Computed values

| formula | system | functional | remark | C imaginary frequency, lowest of 3 modes, frozen-host approximation [cm-1] | vibrational wavenumber of C in the frozen host (intermediate of three modes) [cm-1] | highest of the three C vibrational frequencies with host atoms fixed [cm-1] |
|---|---|---|---|---|---|---|
| added carbon atom in amorphous Ta50Si20N30 | in one cell, at the highest saddle of the easiest endless path, with nearby atoms Ta 1.98, Si 1.99, Ta 2.05, Ta 2.23 Å away | r²SCAN | a learned potential made the glass | 237 | 540 | 883 |